[r2SCAN+rVV10] amorphous HfO2 surface bearing 6.7 OH groups per nm², reaction Hf(NMe2)4 → HfC8H24N4(H)* (in which the surface's O-H bond parts, with what it took from the surface in brackets; Hf(NMe2)4 = tetrakis(dimethylamido)hafnium) at a full inhibitor layer of pivalic acid (bound by tBuCOOH + OH* → C5H9O2* + H2O; 3.3 per nm²), less one molecule per cell,, simulation cell cross-section 1.19 nm² (remark: an unconfirmed saddle; one patch of a glass that a learned potential made): Bader charge of the reacting O atom at the transition state = -1.30 e, Bader charge of the reacting H atom at the transition state = 0.57 e, Bader charge of the reacting N atom at the transition state = -1.18 e
[r2SCAN+rVV10] methylated amorphous SiO2 with 2.8 Si-CH3/nm² and 1.4 OH/nm² (model of SiOCH), reaction O-H* + Ru(EtCp)2 → O-Ru(EtCp)* + EtCpH (Ru(EtCp)2 = bis(ethylcyclopentadienyl)ruthenium) at a full inhibitor layer of butyltrihydroxysilane (bound by Si(nBu)(OH)3 → SiC4H11O3* + H*; 2.8 per nm²), less one molecule per cell,, simulation cell cross-section 1.45 nm² (remark: one patch of a glass that a learned potential made; the slab may have a lower form): Bader charge of the reacting O atom at the transition state = -1.45 e, Bader charge of the reacting H atom at the transition state = 0.47 e, Bader charge of the reacting Ru atom at the transition state = 0.87 e, Bader charge of the reacting C atom at the transition state = -0.20 e
[r2SCAN+rVV10] α-Al2O3(0001), hydroxylated, 15.3 bridging OH groups/nm², reaction O-H* + Ru(EtCp)(dmpd) → O-Ru(EtCp)* + Hdmpd (first ligand exchange; dmpd = 2,4-dimethylpentadienyl), periodic surface cell, 1.37 nm² (remark: the saddle covers only part of the step): Bader charge of the reacting O atom at the transition state = -1.52 e, Bader charge of the reacting H atom at the transition state = 0.00 e, Bader charge of the reacting Ru atom at the transition state = 0.82 e